DFT results

Task: estimate the r2SCAN+rVV10 result for the band of the rock of CH3 bonded to C (mixed with the C-C stretch of CH3 bonded to C; 2 modes per cell) at the reacting site after the step O-H* + Ru(EtCp)(dmpd) → O-Ru(EtCp)* + Hdmpd (dmpd = 2,4-dimethylpentadienyl) on α-cristobalite SiO2(101) slab bearing 4.9 single silanols (≡Si-OH) per square nanometer of surface (1.6 nm² cell) (remark: not checked against measurements; the product may have lower forms).
Answer: infrared intensity (per cell, field normal to the surface) 0.1 km/mol